Calculated properties

| formula | system | theory | remark | magnesium 2p3/2 ionisation energy referred to the adsorbate-free surface's vacuum level after calibration against a single measured line [eV] |
|---|---|---|---|---|
| bare, unpassivated (100) MgO | surface Mg atom (bonded to 4 O, and to 2 F of the adsorbate; 0.2 Å above the adsorbate-free surface's top heavy atom) beside reacted CF2 (split into CO (with O from the slab, on Mg) and 2 × F (on Mg)), surface coverage 0.71 nm⁻² | PBEsol ΔSCF on r²SCAN+rVV10 geometries | its lab check passed, but had no case like this; its calibration, in a metal, may not carry over; other products may be lower | 53.49 |